{"formula": "Mn2Ti Laves phase", "case": "+2.4% biaxial (0001) strain at constant perpendicular cell length", "xc": "r²SCAN", "remark": "doubtful: it relaxed to a cell whose proportions differ from the given one's by over 8%", "net spin moment [Bohr magnetons per atom]": 1.61}
{"formula": "orthorhombic Ti2WHfO8", "sg": "Cmmm, No. 65", "case": "ε = -3% along [100], all other strain components zero", "xc": "HSEsol", "calculated bandgap energy [eV]": 0.00}
{"formula": "monoclinic TaSbSe5", "sg": "Pm, No. 6", "xc": "GGA-PBEsol", "remark": "doubtful: it includes the strain energy of another functional's geometry", "formation energy [eV/atom]": -0.18}
{"formula": "rhombohedral PbSrF4", "sg": "R-3m, No. 166", "xc": "GGA-PBE", "unit cell dimension a [angstrom]": 4.194, "unit cell dimension c [angstrom]": 20.51, "ρ [g/cm3]": 5.912, "average nearest-neighbor distance [angstrom]": 2.548}
{"formula": "monoclinic selenium", "sg": "C2/m, No. 12", "xc": "PBE+D4+SOC", "remark": "doubtful: it includes the strain energy of another functional's geometry", "total energy with respect to the P3121 structure [meV per atom]": 96.98}
{"formula": "hexagonal Ru9Re", "sg": "P-6m2, No. 187", "case": "(0001) plane strained biaxially by +0.5%", "xc": "LDA", "mean density of states in a window of roughly ±0.2 eV centred on E_F [states/eV per atom]": 0.784, "energy relative to the unstrained structure [meV per atom]": 1.208, "average in-plane stress (tensile positive) [GPa]": 3.799}
{"formula": "monoclinic TaNO", "sg": "C2/m, No. 12", "case": "uniaxial strain ∥ [010]: -1%", "xc": "GGA-PBEsol", "longest Ta–X distance (X = first-shell neighbor) [angstrom]": 2.327, "average transverse strain [%]": 0.307}
{"formula": "Ti2CGe MAX phase", "xc": "PET-OMat-S (machine-learned potential)", "cell volume per atom [Å³ per atom]": 13.4}
{"formula": "tetragonal Hf3Sr4O10", "sg": "I4/mmm, No. 139", "xc": "r²SCAN", "CBM effective mass [m_e]": 0.51}
{"formula": "GeSb2Se2Te2", "case": "free-standing 2D crystal, uniaxially strained by +1.5% along a shortest lattice vector", "xc": "GGA-PBEsol", "remark": "doubtful", "ionization potential [eV]": 5.65}
{"formula": "TaNb3Co8", "sg": "P3m1", "case": "spins ferromagnetic", "xc": "GGA-PBEsol", "cell volume per atom [Å³ per atom]": 12.2}
{"formula": "Ge5Si", "sg": "P3m1", "case": "+0.75% biaxial strain in the (11-20) plane", "xc": "GGA-PBEsol", "cell volume per atom [Å³ per atom]": 22.5}